Simulation summary

We ran r2SCAN meta-GGA on MoNi2Si3(11-20) in R3m, #160 (d_slab = 5.6 Å) and found that its workfunction is 4.5 eV. We ran SG4 on Ba4PtAg2(110) in C2/m, #12 (d_slab = 9.0 Å) and found that its workfunction is 2.2 eV. When Zr3RhGa5(10-10) in P-62m, #189 (d_slab = 22.9 Å) is calculated with GGA-PBEsol, the workfunction is 3.6 eV. We ran v2-sregTM on YbCu2Si2(100) in I4/mmm, #139 (d_slab = 7.8 Å) and found that its workfunction is 4.2 eV. When the (311) surface of Ag in Fm-3m (12.2 Å film) is calculated with HISS, the workfunction is 4.1 eV. When Ag (Fm-3m) is measured, the work function is 4.64 eV. When a (010) film of Pt5In (about 8 Å thick ({110} on the underlying cubic axes), with Pd for the outermost Pt) is calculated with MS-PBEl, the workfunction is 4.5 eV. When the (001) surface of ScW in P4/nmm (22.5 Å film) is calculated with r2SCAN+SOC, the workfunction is 3.0 eV. When sulfur-site nitrogen in a sheet of TaS2 (12.5% N doping) is calculated with DFT-LDA (remark: doubtful), the workfunction is 5.3 eV.